Simulation summary

crystal	space group	functional	result
GdCeO2Br2	P4mm	HSE06	theoretical Eg^dir 3.38 eV
Co2P3O10	P-1	r2SCAN+U	antiferromagnetic-to-paramagnetic transition temperature 30 K; T_ord (mean field) 69 K; paramagnetic Curie temperature θp -49 K
CdRb2Cl2F2	I4/mmm	r2SCAN+rVV10 shifted to the HSE06 gap	zero-frequency electronic refractive index 1.61; ion-clamped dielectric constant 2.60; RI at 589 nm 1.63; optical anisotropy Δn in the long-wavelength limit 0.054; birefringence at 589 nm 0.059; Abbe's number 53
RbIn2PuI6	R3	r2SCAN+rVV10	distance between the nearest plutonium and iodine atoms 3.09 Å; distance between the nearest indium and iodine atoms 3.39 Å; distance between the nearest rubidium and iodine atoms 3.54 Å
TaNbVRu	P4mm	r2SCAN	interband imaginary permittivity ε″ at 0.5 eV 69; interband imaginary permittivity ε″ at 0.75 eV 62; interband imaginary permittivity ε″ at 1 eV 51; interband imaginary permittivity ε″ at 1.25 eV 42; interband imaginary permittivity ε″ at 1.5 eV 32; interband imaginary permittivity ε″ at 2 eV 24
Bi3AgPd4Ba2	P-4m2	r2SCAN+rVV10	hyperbolic bandwidth 0.00 eV; mean imaginary part of the interband dielectric function from 800 to 2500 nm 25
CuIrNi2Sc4	R-3m	r2SCAN	K0 122 GPa
Co3Ir2	C2/m	r2SCAN	elastic tensor component C11 352 GPa; elastic tensor component C12 196 GPa; elastic tensor component C13 101 GPa; elastic tensor component C22 301 GPa; elastic tensor component C23 164 GPa; elastic tensor component C33 359 GPa
Ac2CeK3Se6	C2/m	r2SCAN+rVV10	E_f -2.07 eV/atom
Ga2Ag4La	Cmmm	r2SCAN	La 5d partial density of states at the Fermi level per eV per La atom 1.08; La 4f partial density of states at the Fermi level per eV per La atom 0.087; Ag 4d partial density of states at the Fermi level per eV per Ag atom 0.061; Ga 4s partial density of states at the Fermi level per eV per Ga atom 0.061; Ga 4p partial density of states at the Fermi level per eV per Ga atom 0.47
Cu2AgPSe4	I-42m	r2SCAN shifted to the HSE06 gap	zero-frequency electronic refractive index 3.12; ion-clamped dielectric constant 9.74; RI at 589 nm 4.12; optical anisotropy Δn in the long-wavelength limit 0.064; birefringence at 589 nm 0.128; photon energy at which the direct absorption coefficient reaches 1 μm⁻¹ 1.33 eV
Ag4Ca5	C2/m	r2SCAN	volume 28.7 Å^3/atom